Simulation summary

TM run on (100)-oriented MgPd2 surface [Pnma], 10.9 Å thick layer finished: electron work function = 4.4 eV
PBEsol run on PdAl2, (110) film, about 15 Å thick finished: electron work function = 4.5 eV
r²SCAN run on (100)-oriented Sn2HgBi2 surface [P4/mbm], 12.9 Å thick layer (remark: doubtful) finished: electron work function = 4.1 eV
WC run on (100)-oriented Y2RhAl4Ge2 surface [I4/mmm], 4.2 Å thick layer finished: electron work function = 3.6 eV
HSE06 run on Au5Ag [P-62m], (10-10) surface, 17.2 Å film finished: electron work function = 4.9 eV
HSE06 run on Pd5SnSe2, neutral Sn-on-Se antisite in a sheet, 32-atom cell (remark: doubtful) finished: electron work function = 5.2 eV
r2SCAN+rVV10 run on Ca2RuSi2 [C2/m], (010) surface, 6.4 Å film finished: electron work function = 3.7 eV
HSE12 run on (11-20)-oriented CoCuSnBi surface [P3m1], 8.1 Å thick layer finished: electron work function = 4.6 eV